With PBEsol, we obtain for Ga2Ta3N (space group P4132) a density of states within about 0.4 eV of the Fermi energy of 0.410 states/eV per atom, a G_VRH of 111.0 GPa, a Young's modulus (Voigt–Reuss–Hill average) of 286.6 GPa, a C11 of 355.5 GPa, a C12 of 165.0 GPa and a C44 of 122.9 GPa.